Compound & Case & Theory & Result \\
\hline
gaseous CFBr3 & name: tribromofluoromethane & ωB97X-D3(BJ) & d(C–F) 1.341 angstrom; distance from central C to ligand Br 1.921 angstrom; θ(Br–C–Br) 110 deg; angle Br-C-F 109 deg \\
gaseous CFCl2⁺ & singlet, cation of: dichlorofluoromethyl radical & ωB97X-D3(BJ) & d(C–F) 1.265 angstrom; distance from central C to ligand Cl 1.627 angstrom; θ(Cl–C–Cl) 124 deg; angle Cl-C-F 118 deg \\
gas-phase TS for WF$_6$ + Si(OCH$_3$)(OSiH$_3$)$_3$ → W(OSi(OSiH$_3$)$_3$)F$_5$ + CH$_3$F & singlet path; second reactant: a molecular model of a methoxy group; surface modeled: silica & ωB97X-D3(BJ) & d(C–F) of the forming bond 1.99 angstrom; Mayer bond order of the forming C-F bond 0.25 \\
abstraction SiF$_4$(g) + CH$_3$(g) → SiF$_3$(g) + CH$_3$F(g) & - & ωB97X-D3(BJ) & d(C–F) of the new bond in the second product 1.39 angstrom; Mayer's bond order for the new carbon-fluorine bond in the second-listed product 0.86; q$_{Hirshfeld}$(C) in product 2 -0.01 e \\
gas-phase MoOF$_4$···Si(OCH$_3$)(OSiH$_3$)$_3$ reactant complex leading to MoO(OSi(OSiH$_3$)$_3$)F$_3$ + CH$_3$F & singlet; second reactant: a molecular model of a methoxy group; surface modeled: silica & ωB97X-D3(BJ) & r(C–F) for the bond made in the reaction 2.91 angstrom; MBO(C–F) for the bond formed during the reaction 0.00 \\
gaseous CF2I⁻ & singlet, anion of: difluoroiodomethyl radical & ωB97X-D3(BJ) & distance from central C to ligand F 1.331 angstrom; d(C–I) 2.938 angstrom; θ(F–C–F) 103 deg; angle F-C-I 97 deg \\
gaseous CF2ClI⁺ & doublet, cation of: chlorodifluoroiodomethane & ωB97X-D3(BJ) & distance from central C to ligand F 1.301 angstrom; d(C–Cl) 1.736 angstrom; d(C–I) 2.219 angstrom; angle Cl-C-F 114 deg; angle Cl-C-I 96 deg; θ(F–C–F) 112 deg \\
gaseous CF2Br & name: bromodifluoromethyl radical & ωB97X-D3(BJ) & distance from central C to ligand F 1.320 angstrom; d(C–Br) 1.892 angstrom; angle Br-C-F 114 deg; θ(F–C–F) 110 deg \\